First-principles data

monoclinic Ni3CuAuAg3Sn4 in P2/m
functional: BLYP
near-Fermi-level density of states (DOS, window half-width ≈ 0.4 eV): 0.467 states/eV per atom

tetragonal TiNiSi2 in P4/mmm, substitutional vanadium on the titanium site, 1 in every 8 substituted
functional: DFT-PBE
near-Fermi-level density of states (DOS, window half-width ≈ 0.4 eV): 0.532 states/eV per atom

rhombohedral Zr4WC5 in R-3m
functional: DFT-PBE
near-Fermi-level density of states (DOS, window half-width ≈ 0.4 eV): 0.244 states/eV per atom

InCu3O2 in R-3m, Zn substituting for In, 1 in 4
functional: PW91
near-Fermi-level density of states (DOS, window half-width ≈ 0.4 eV): 0.152 states/eV per atom

monoclinic HfTiSi3Ge in Cm, substitutional molybdenum on the titanium site (Mo_Ti) (site 1 of 2), 1 in every 4 substituted
functional: DFT-PBEsol
near-Fermi-level density of states (DOS, window half-width ≈ 0.4 eV): 0.380 states/eV per atom

ScInZr2N4 in R3m, Cd substituting for In, 1 in 4
functional: DFT-PBEsol
near-Fermi-level density of states (DOS, window half-width ≈ 0.4 eV): 0.188 states/eV per atom

orthorhombic CsSi (cesium monosilicide) in Cmcm, neutral vacancy on the cesium sublattice (V_Cs), 36-atom host supercell
functional: DFT-PBEsol
remark: doubtful
near-Fermi-level density of states (DOS, window half-width ≈ 0.4 eV): 0.520 states/eV per atom

hafnium indium carbide MAX phase, substitutional mercury on the indium site (Hg_In), 1 in every 8 substituted
functional: DFT-PBE
near-Fermi-level density of states (DOS, window half-width ≈ 0.4 eV): 0.305 states/eV per atom